DFT results

When GeO2 (P3121) is measured, the formation enthalpy is -551 kJ/mol (hexagonal, 298 K). r2SCAN+rVV10 predicts that quartz-type germanium dioxide has a heat of formation of -1.80 eV per atom.

r2SCAN gives cubic CdMg2Li (Fm-3m) a heat of formation of -0.18 eV per atom.

r2SCAN+rVV10 gives Cs2LiNbO4 (Cmc21) a heat of formation of -2.50 eV per atom.

PBEsol gives orthorhombic RhYH4 (Cmcm) a heat of formation of -0.60 eV per atom.

r2SCAN+rVV10 gives orthorhombic sulfur dioxide (Aea2) a heat of formation of -1.07 eV per atom.

PBE predicts that NbPt3 (Pmmn) has a heat of formation of -0.67 eV per atom.

r2SCAN gives In2(BF4)F (C2/m) a heat of formation of -2.50 eV per atom.

r2SCAN gives monoclinic AuSbI2Br2 (C2) a heat of formation of -0.38 eV per atom.

PBE predicts that cubic PtK6Te2 (Fm-3m) has a heat of formation of -0.46 eV per atom.

r2SCAN+rVV10 gives Li3Be2I7 (C2/m) a heat of formation of -0.97 eV per atom.

r2SCAN gives cubic La4As3 (I-43d) a heat of formation of -1.53 eV per atom.

PBEsol predicts that tetragonal In4Sr (I4/mmm) has a heat of formation of -0.30 eV per atom.